Calculated properties

Calculations on gaseous MnF4 (name: manganese tetrafluoride) with G0W0@ωB97X-D3(BJ)//ωB97X-D3(BJ) (remark: not checked against measurements) yield an IE of occupied level 13, numbered from the top with degenerate levels merged of 37.5 eV.
Calculations on gaseous YCl3(SMe2) (name: trichloro(dimethyl sulfide)yttrium) with G0W0@ωB97X-D3(BJ)//ωB97X-D3(BJ) (remark: not checked against measurements) yield an IE of occupied level 13, numbered from the top with degenerate levels merged of 23.7 eV, an IE of occupied level 14, numbered from the top with degenerate levels merged of 24.1 eV, an IE of occupied level 15, numbered from the top with degenerate levels merged of 26.4 eV and an IE of occupied level 16, numbered from the top with degenerate levels merged of 33.1 eV.
With G0W0@ωB97X-D3(BJ)//ωB97X-D3(BJ), we obtain for gaseous Rh(PF3) (name: (trifluorophosphine)rhodium) (remark: not checked against measurements) an IE of occupied level 13, numbered from the top with degenerate levels merged of 22.0 eV, an IE of occupied level 14, numbered from the top with degenerate levels merged of 37.6 eV and an IE of occupied level 15, numbered from the top with degenerate levels merged of 39.1 eV.
Calculations on gaseous Si(nPr)(OMe) (name: methoxo(propyl)silicon) with G0W0@ωB97X-D3(BJ)//ωB97X-D3(BJ) yield an IE of occupied level 13, numbered from the top with degenerate levels merged of 19.5 eV.